Formula; Space group; System; Method; Remark; Result; experimental value
Na3HF2; C2/m; -; PET-MAD-S 1.6 (machine-learned potential); -; formation enthalpy -2.08 eV per atom; -
SrLiSn; P63/mmc; -; PBEsol; -; "lattice parameter a 5.057 angstrom; c 14.80 angstrom; ρ 4.320 g cm⁻³; mean NN distance 3.085 angstrom; mean interatomic distance between tin and its 3 nearest neighbouring atoms 2.929 angstrom"; -
WMoAl10; P312; Sn substituting for Al (site 3 of 5), 1 in 30; LDA; -; substitutional energy 0.96 eV; -
In; Fm-3m; (110) surface, 9.8 Å film; PET-OMAD-S (machine-learned potential); -; surface energy per unit area 0.47 J/m^2; In (I4/mmm): mean surface energy = 0.6 J/m²
MnSe (manganese selenide); R-3m; P(Se), 1 of 14 replaced; rSCAN; doubtful; "net spin magnetisation per cell 0.001 Bohr magnetons; largest atomic spin magnetic moment 4.249 Bohr magnetons"; -
InAl2N3 (indium aluminum nitride); P3m1; (11-20)-oriented surface, 4.9 Å thick layer; PET-MAD-S 1.6 (machine-learned potential); -; surface energy per unit area 1.90 J/m^2; -
rhombohedral CrBr3; -; ultrathin sheet, 2-layer-thick film; LDA+U; -; net magnetic moment μ 0.75 Bohr magnetons per atom; -
ThGeSe; I4/mmm; neutral Ge-on-Se antisite, 30-atom cell, from the pure elements; r2SCAN; -; formation enthalpy 3.33 eV; -